{"compound": "aqueous [InBr(H2O)5]²⁺", "system": "octahedral, singlet", "method": "B3LYP-D4/C-PCM with no outer waters", "O-H bond length of the most positive H [Å]": 0.974, "zero-point energy [kJ/mol]": 327.6, "coordination number of In": 6}
{"compound": "[Ce(O2)(H2O)6]2+ in water", "system": "distorted dodecahedral, singlet, ligand bound by 2 O; ligand, in any protonation state: peroxide", "method": "B3LYP-D4/C-PCM with no outer waters", "remark": "a structure keeps a stray imaginary mode", "O-H bond length of the most positive H [Å]": 0.971, "zero-point energy [kJ/mol]": 384.2, "coordination number of Ce": 8}
{"compound": "[Ru(C6H4O2)2(H2O)2]⁻(aq)", "system": "octahedral, doublet, ligand bound by 4 phenolic O; ligand, in any protonation state: catecholate", "method": "B3LYP-D4/C-PCM with no outer waters", "O-H bond length of the most positive H [Å]": 0.972, "zero-point energy [kJ/mol]": 587.7, "coordination number of Ru": 6}
{"compound": "[VO2(C2O4)(H2O)]⁻(aq)", "system": "distorted trigonal bipyramidal, singlet, ligand bound by 2 carboxyl O; ligand, in any protonation state: oxalate", "method": "B3LYP-D4/C-PCM with no outer waters", "O-H bond length of the most positive H [Å]": 0.973, "zero-point energy [kJ/mol]": 153.6, "coordination number of V": 5}
{"compound": "aqueous [Y(HPO4)(H2O)8]⁺", "system": "capped square antiprismatic, singlet, ligand bound by 1 phosphoryl O, protonated at phosphoryl O; ligand, in any protonation state: phosphate", "method": "B3LYP-D4/C-PCM with no outer waters", "O-H bond length of the most positive H [Å]": 0.970, "zero-point energy [kJ/mol]": 587.6, "coordination number of Y": 9}
{"compound": "MoO2Cl(OH)2²⁻ ion in water solution", "system": "trigonal bipyramidal, doublet", "method": "B3LYP-D4/C-PCM with no outer waters", "O-H bond length of the most positive H [Å]": 0.971, "zero-point energy [kJ/mol]": 83.5, "coordination number of Mo": 5}
{"compound": "aqueous [Ru(C2H4NO2)(H2O)4]²⁺", "system": "octahedral, doublet, ligand bound by 1 O on N and 1 carbonyl O, protonated at amide N; ligand, in any protonation state: acetohydroxamate", "method": "B3LYP-D4/C-PCM with no outer waters", "O-H bond length of the most positive H [Å]": 0.974, "zero-point energy [kJ/mol]": 448.1, "coordination number of Ru": 6}
{"compound": "[MnF3(H2O)3](aq)", "system": "octahedral, S = 2", "method": "B3LYP-D4/C-PCM with no outer waters", "O-H bond length of the most positive H [Å]": 0.973, "zero-point energy [kJ/mol]": 206.1, "coordination number of Mn": 6}
{"compound": "[CeF2(OH)(H2O)2](aq)", "system": "distorted trigonal bipyramidal, doublet", "method": "B3LYP-D4/C-PCM with no outer waters", "O-H bond length of the most positive H [Å]": 0.970, "zero-point energy [kJ/mol]": 153.8, "coordination number of Ce": 5}
{"compound": "[Ta(C7H3NO4)(OH)3(H2O)](aq)", "system": "pentagonal bipyramidal, singlet, ligand bound by 2 carboxyl O and 1 ring N; ligand, in any protonation state: dipicolinate", "method": "B3LYP-D4/C-PCM with no outer waters", "O-H bond length of the most positive H [Å]": 0.972, "zero-point energy [kJ/mol]": 422.1, "coordination number of Ta": 7}
{"compound": "[Au(C6H4N3)(H2O)](aq)", "system": "linear, singlet, ligand bound by 1 ring N; ligand, in any protonation state: benzotriazole", "method": "B3LYP-D4/C-PCM with no outer waters", "O-H bond length of the most positive H [Å]": 0.974, "zero-point energy [kJ/mol]": 315.9, "coordination number of Au": 2}
{"compound": "[Cd(NH2OH)2(H2O)5]2+ in water", "system": "distorted pentagonal bipyramidal, singlet, ligand bound by 1 O on N and 1 amine N, protonated at O on N and amine N; ligand, in any protonation state: hydroxylamine", "method": "B3LYP-D4/C-PCM with no outer waters", "O-H bond length of the most positive H [Å]": 0.971, "zero-point energy [kJ/mol]": 543.7, "coordination number of Cd": 7}
{"compound": "[MoO(O2)2(OH)]⁻(aq)", "system": "roughly pentagonal pyramidal, singlet, ligand bound by 4 O; ligand, in any protonation state: peroxide", "method": "B3LYP-D4/C-PCM with no outer waters", "O-H bond length of the most positive H [Å]": 0.971, "zero-point energy [kJ/mol]": 73.3, "coordination number of Mo": 6}
{"compound": "aqueous [TiF3(H2O)3]", "system": "octahedral, doublet", "method": "B3LYP-D4/C-PCM with no outer waters", "O-H bond length of the most positive H [Å]": 0.971, "zero-point energy [kJ/mol]": 207.3, "coordination number of Ti": 6}
{"compound": "[Ni(C5H7O2)(H2O)4]+ (solvent: water)", "system": "octahedral, triplet, ligand bound by 2 carbonyl O; ligand, in any protonation state: acetylacetonate", "method": "B3LYP-D4/C-PCM with no outer waters", "O-H bond length of the most positive H [Å]": 0.971, "zero-point energy [kJ/mol]": 550.8, "coordination number of Ni": 6}
{"compound": "[Cu(CH2N5)(H2O)](aq)", "system": "linear, singlet, ligand bound by 1 ring N; ligand, in any protonation state: 5-aminotetrazolate", "method": "B3LYP-D4/C-PCM with no outer waters", "O-H bond length of the most positive H [Å]": 0.973, "zero-point energy [kJ/mol]": 203.6, "coordination number of Cu": 2}
{"compound": "[Ag(C2H7NO)(H2O)]+ (solvent: water)", "system": "distorted T-shaped, singlet, ligand bound by 1 alcohol OH and 1 amine N, protonated at coordinated alcohol O; ligand, in any protonation state: ethanolamine", "method": "B3LYP-D4/C-PCM with no outer waters", "O-H bond length of the most positive H [Å]": 0.972, "zero-point energy [kJ/mol]": 326.1, "coordination number of Ag": 3}
{"compound": "[Ni(C2H8N2)2(H2O)2]2+ in water", "system": "octahedral, triplet, ligand bound by 4 amine N; ligand, in any protonation state: ethylenediamine", "method": "B3LYP-D4/C-PCM with no outer waters", "O-H bond length of the most positive H [Å]": 0.971, "zero-point energy [kJ/mol]": 733.2, "coordination number of Ni": 6}
{"compound": "[AuCl2(OH)(H2O)](aq)", "system": "square-planar geometry, singlet state", "method": "B3LYP-D4/C-PCM with no outer waters", "O-H bond length of the most positive H [Å]": 0.977, "zero-point energy [kJ/mol]": 108.2, "coordination number of Au": 4}
{"compound": "[In(HO2)(OH)(H2O)4]+ (solvent: water)", "system": "octahedral, singlet, ligand bound by 1 O, protonated at O; ligand, in any protonation state: peroxide", "method": "B3LYP-D4/C-PCM with no outer waters", "O-H bond length of the most positive H [Å]": 0.973, "zero-point energy [kJ/mol]": 332.7, "coordination number of In": 6}
{"compound": "[VOF2(H2O)3]+ (solvent: water)", "system": "distorted octahedral coordination, spin singlet", "method": "B3LYP-D4/C-PCM with no outer waters", "O-H bond length of the most positive H [Å]": 0.974, "zero-point energy [kJ/mol]": 223.7, "coordination number of V": 6}
{"compound": "[Fe(C2H7NO)(H2O)5]3+ in water", "system": "octahedral, sextet, ligand bound by 1 alcohol O, protonated at amine N; ligand, in any protonation state: ethanolamine", "method": "B3LYP-D4/C-PCM with no outer waters", "O-H bond length of the most positive H [Å]": 0.972, "zero-point energy [kJ/mol]": 597.4, "coordination number of Fe": 6}
{"compound": "aqueous [Ru(CH2N4)(OH)(H2O)4]²⁺", "system": "octahedral, doublet, ligand bound by 1 ring N, protonated at ring N; ligand, in any protonation state: tetrazolate", "method": "B3LYP-D4/C-PCM with no outer waters", "O-H bond length of the most positive H [Å]": 0.974, "zero-point energy [kJ/mol]": 436.6, "coordination number of Ru": 6}
{"compound": "[FeCl2(H2O)4](aq)", "system": "octahedral, S = 2", "method": "B3LYP-D4/C-PCM with no outer waters", "O-H bond length of the most positive H [Å]": 0.971, "zero-point energy [kJ/mol]": 258.3, "coordination number of Fe": 6}
{"compound": "[Cu(CO3)(H2O)4](aq)", "system": "distorted octahedral, doublet, ligand bound by 2 O; ligand, in any protonation state: carbonate", "method": "B3LYP-D4/C-PCM with no outer waters", "O-H bond length of the most positive H [Å]": 0.972, "zero-point energy [kJ/mol]": 293.9, "coordination number of Cu": 6}
{"compound": "aqueous [GaCl(OH)(H2O)4]⁺", "system": "octahedral, singlet", "method": "B3LYP-D4/C-PCM with no outer waters", "O-H bond length of the most positive H [Å]": 0.973, "zero-point energy [kJ/mol]": 298.6, "coordination number of Ga": 6}
{"compound": "aqueous [Pb(NH3)3(H2O)2]²⁺", "system": "roughly square pyramidal, singlet", "method": "B3LYP-D4/C-PCM with no outer waters", "O-H bond length of the most positive H [Å]": 0.970, "zero-point energy [kJ/mol]": 414.7, "coordination number of Pb": 5}
{"compound": "aqueous [Ti(C4H5O4)(OH)3(H2O)]", "system": "distorted octahedral, singlet, ligand bound by 2 carboxyl O, protonated at carboxyl O; ligand, in any protonation state: succinate", "method": "B3LYP-D4/C-PCM with no outer waters", "O-H bond length of the most positive H [Å]": 0.974, "zero-point energy [kJ/mol]": 415.7, "coordination number of Ti": 6}
{"compound": "aqueous [Cu(C3H10N2)(H2O)3]²⁺", "system": "square pyramidal, doublet, ligand bound by 2 amine N; ligand, in any protonation state: 1,3-diaminopropane", "method": "B3LYP-D4/C-PCM with no outer waters", "remark": "a structure keeps a stray imaginary mode", "O-H bond length of the most positive H [Å]": 0.972, "zero-point energy [kJ/mol]": 573.7, "coordination number of Cu": 5}
{"compound": "aqueous [Ca(C2H4NO2)(H2O)5]⁺", "system": "pentagonal bipyramidal, singlet, ligand bound by 2 carboxyl O; ligand, in any protonation state: glycinate", "method": "B3LYP-D4/C-PCM with no outer waters", "O-H bond length of the most positive H [Å]": 0.970, "zero-point energy [kJ/mol]": 484.6, "coordination number of Ca": 7}
{"compound": "[Nb(SO4)(OH)3(H2O)2](aq)", "system": "distorted octahedral, singlet, ligand bound by 1 sulfuryl O; ligand, in any protonation state: sulfate", "method": "B3LYP-D4/C-PCM with no outer waters", "O-H bond length of the most positive H [Å]": 0.971, "zero-point energy [kJ/mol]": 276.3, "coordination number of Nb": 6}
{"compound": "[Co(C2H7NO)(H2O)4]2+ in water", "system": "octahedral, quartet, ligand bound by 1 alcohol OH and 1 amine N, protonated at coordinated alcohol O; ligand, in any protonation state: ethanolamine", "method": "B3LYP-D4/C-PCM with no outer waters", "O-H bond length of the most positive H [Å]": 0.971, "zero-point energy [kJ/mol]": 523.2, "coordination number of Co": 6}